DFT results

We ran r2SCAN+rVV10 on an unsupported w-AlN(11-20) film (P6_3mc, 5 cation layers) (no adsorbates) (remark: not checked against measurements) and found that its mean bond length of N bound to 3 cations (at the surface) is 1.81 Å and its mean Bader charge of N bound to 3 cations (at the surface) is -2.35 e.